Calculated properties

protonolysis reaction HfF4(g) + CH3OH(g) → Hf(CH3O)F3(g) + HF(g)
functional: collision-limit rate theory on PBE0-D3(BJ)//ωB97X-D3(BJ)
remark: the same calculation in ωB97M-V missed its lab check on rates; no saddle was found, and the real rate may be far lower
log10 of an upper limit on the rate constant (cm³ molecule⁻¹ s⁻¹) at 100 °C in the high-pressure limit: -13.6
log10 of an upper limit on the rate constant (cm³ molecule⁻¹ s⁻¹) at 200 °C in the high-pressure limit: -12.8
log10 of an upper limit on the rate constant (cm³ molecule⁻¹ s⁻¹) at 300 °C in the high-pressure limit: -12.2
log10 of an upper limit on the rate constant (cm³ molecule⁻¹ s⁻¹) at 400 °C in the high-pressure limit: -11.8

gaseous Se(OtBu)2
functional: PBE0-D3(BJ)
Se-O bond distance, center to ligand: 1.778 Å
IAO atomic charge at the Se center: 0.65 e
Bader charge of the central Se atom: 0.96 e

ThCr2Si2-type YIr2Si2
functional: LAK
remark: not checked against measurements
specific Sharvin conductance, (001) plane: 0.533 ×10¹⁵ S/m²
specific Sharvin conductance, (100) plane: 0.382 ×10¹⁵ S/m²
specific Sharvin conductance, (110) plane: 0.365 ×10¹⁵ S/m²
specific Sharvin conductance, (101) plane: 0.410 ×10¹⁵ S/m²
specific Sharvin conductance, (111) plane: 0.390 ×10¹⁵ S/m²
⟨G/A⟩ in the ballistic limit, averaged over all plane normals: 0.436 ×10¹⁵ S/m²

organosilicate glass (SiCOH) with CH3/Si = 2/3 (Si27C18O45H54 model), reaction Si-CH3 + HF → Si-F + CH4 of one molecule with one Si-CH3 bond, at one 1.83 Å bond picked for a low transition state, with the attacked Si bonded to 3 O and 1 C, and the leaving C to 3 H and 1 Si at angles of 109°, 110° and 113° to the bond
functional: transition-state theory on r2SCAN+rVV10
remark: not checked against measurements; the glass is a bond-switching model; may be several orders of magnitude too high; no tunnelling or back reaction
log₁₀ of the elementary-step rate constant in s⁻¹ once the molecule has reached the bond, at 25 °C: -15.8
log10 per-bond rate (s⁻¹, equilibrated with 1 bar of gas, 25 °C): -16.4